wurtzite MgSe (space group P6₃mc), Bi_Mg, 1 in 24
functional: AM05
remark: doubtful: it includes the strain energy of another functional's geometry
energy of substitution: 3.48 eV

C2 Mo1 U1(001) surface (space group Pnma), 16.5 Å film
functional: rVV10
work function φ: 4.93 eV